First-principles data

vdW-DF-C09 predicts that orthorhombic chromium tantalum oxide (CrTaO4) (Pmn21) (spin-restricted) (remark: doubtful: it includes the strain energy of another functional's geometry) has an energy referenced to the state obtained from a ferromagnetic (FM) initial guess of 734.1 meV per Cr atom.

PBEsol+U gives orthorhombic perovskite LaCrO3 (alternating spin-up and spin-down (110) planes) (remark: doubtful: it includes the strain energy of another functional's geometry) an energy referenced to the state obtained from a ferromagnetic (FM) initial guess of -43.07 meV per Cr atom.